DFT results

rhombohedral Zn4SSeTe2 [No. 160] / PBEsol / elastic stiffness c13: 34.66 GPa / elastic stiffness c33: 109.5 GPa / elastic stiffness c44: 23.03 GPa / Poisson's ratio (Hill): 0.301 / longitudinal sound speed in the polycrystalline material: 4.171 km s⁻¹ / transverse wave speed cT in a polycrystalline solid: 2.224 km s⁻¹